Calculated properties

InAlS2 (C2/m, monoclinic) / r²SCAN+rVV10 / E_form: -0.89 eV per atom
AlxB1−xN (x = 0.633) (P6_3mc, hexagonal), statistically disordered mixed crystal / r²SCAN / E_form: -1.27 eV per atom
quadruple perovskite SrCu3Fe4O12 (Im-3) / r²SCAN / E_form: -1.44 eV per atom
YGe1−xGax (x = 0.267) (Cmcm, orthorhombic), statistically disordered mixed crystal / r²SCAN / E_form: -0.94 eV per atom
CaGe0.233Sn0.767 (Cmcm), random alloy / r²SCAN / E_form: -0.74 eV per atom
Mn4Ta2O9 (P-3c1) / r²SCAN+U / E_form: -2.62 eV per atom
Zr6O2N (Pnnm, orthorhombic) / r²SCAN / E_form: -1.76 eV per atom
V3Si0.75Sb0.25 (Pm-3n), random alloy / r²SCAN / E_form: -0.45 eV per atom
Cu2Ti0.25La0.75In (Fm-3m, cubic), statistically disordered mixed crystal / r²SCAN / E_form: -0.26 eV per atom
BaZrN2 (P4/nmm, tetragonal) / r²SCAN / E_form: -1.53 eV per atom
Nb1−xVx (x = 0.5) (Im-3m, cubic), statistically disordered mixed crystal / r²SCAN / E_form: 0.07 eV per atom
InP0.889As0.111 (F-43m), random alloy / r²SCAN+rVV10 / E_form: -0.35 eV per atom
Ba2LaNb0.25Bi0.75O6 (C2/m), random alloy / r²SCAN / E_form: -2.77 eV per atom
Hg2Cd2ZnTe5 (I-4m2, tetragonal) / r²SCAN+rVV10 / E_form: -0.37 eV per atom
RuxRh1−xAl (x = 0.733) (Pm-3m, cubic), statistically disordered mixed crystal / r²SCAN / E_form: -0.86 eV per atom
Pb0.371Ge0.629Te (Fm-3m), random alloy / r²SCAN+rVV10 (remark: The cell didn't keep the structure that is given, since the atoms of one kind of site moved 0.16 Å together, so its values are those of a distorted form) / E_form: -0.18 eV per atom